Computed values

Calculations on an O atom (neighbours Ga at 1.91 Å (which has 5 O), In at 2.10 Å (5 O), In at 2.17 Å (6 O); 2.4 Å from the defect) at an O vacancy holding one H (charge +1; as H on metal; the missing O was bonded to 1 In and 3 Ga; nearest metals Ga at 2.0 Å, Ga at 2.3 Å, Ga at 2.4 Å, In at 2.5 Å and Ga at 3.7 Å) in amorphous InGaZnO4 with LAK on r2SCAN geometries (remark: such values missed their lab check; a learned potential made the glass) yield a ¹⁷O C_Q of 5.93 MHz and a quadrupolar asymmetry parameter η_Q of 0.18.